Crystal & Space group & Functional & Result \\
\hline
Ag$_{8}$Te$_{5}$Se$_{3}$ & #1 & PBE & formation energy with respect to competing phases 19 meV atom⁻¹ \\
TlMnSe2 & P63/mmc & r2SCAN & formation energy with respect to competing phases 2 meV atom⁻¹ \\
BaCdGe & #187 & r2SCAN & formation energy with respect to competing phases 24 meV atom⁻¹ \\
UPtAs & P-3m1 & r2SCAN & formation energy with respect to competing phases -17 meV atom⁻¹; total DOS at the Fermi energy 0.62 per eV per atom \\
KMnRhS3 & R3m & r2SCAN & formation energy with respect to competing phases 38 meV atom⁻¹ \\
Li$_{7}$Mn$_{2}$Fe$_{7}$O$_{16}$ & #1 & r2SCAN & formation energy with respect to competing phases 14 meV atom⁻¹ \\
CsTl3F4 & Cm & r2SCAN & formation energy with respect to competing phases 12 meV atom⁻¹ \\
Li2FeTe2 & Ibam & r²SCAN+rVV10 & formation energy with respect to competing phases 53 meV atom⁻¹ \\
VWC$_{2}$ & #194 & r2SCAN & formation energy with respect to competing phases 30 meV atom⁻¹; total DOS at the Fermi energy 0.21 per eV per atom \\
NiMnSe$_{2}$ & #164 & r2SCAN & formation energy with respect to competing phases 6 meV atom⁻¹ \\
Sr$_{2}$FeP$_{2}$ & #72 & r2SCAN & formation energy with respect to competing phases 35 meV atom⁻¹ \\
Cu$_{2}$Mg$_{3}$Ni$_{2}$O$_{8}$ & #2 & r2SCAN & formation energy with respect to competing phases 24 meV atom⁻¹; total DOS at the Fermi energy 0.02 per eV per atom \\